First-principles data

| compound | system | functional | remark | result |
|---|---|---|---|---|
| fcc Cu Σ9 (221)[1-10] symmetrical tilt grain boundary with In impurity | solute at the most compressed Cu site of the GB, 1 atom per 0.77 nm² | r²SCAN | this method missed its lab check | segregation energy from a substitutional site in bulk Cu (negative if bound) 0.11 eV |
| Mo(CO)3* dissociation to Mo(CO)2* + CO* on β-Mo2N(001) (Mo/N termination) | - | optB88-vdW//rev-vdW-DF2 | the same calculation in rev-vdW-DF2 missed its lab check; the saddle has no imaginary mode on a rigid slab | activation barrier from the adsorbed reactant 0.29 eV |